An oxygen monovacancy next to calcium incorporated on the yttrium sublattice in cubic Y2O3 (net charge +1, on the yttrium lattice site with 6 Y–O bonds of 2.28 Å) was studied in DFT-r2SCAN (remark: such values missed their lab check, which had only other elements), where its initial-state Y 3d binding-energy shift from the perfect crystal (one atom 3.0 Å from the defect's centre, the lower in value of 2 sorts there) equals 0.30 eV, its initial-state Y 3d binding-energy shift from the perfect crystal (one atom 3.0 Å from the defect's centre, the higher in value of 2 sorts there) equals 0.48 eV, its initial-state Y 3d binding-energy shift from the perfect crystal (one atom 3.3 Å from the defect's centre) equals 0.52 eV and its initial-state Y 3d binding-energy shift from the perfect crystal (mean over 2 atoms 4.4 Å from the defect's centre) equals 0.04 eV.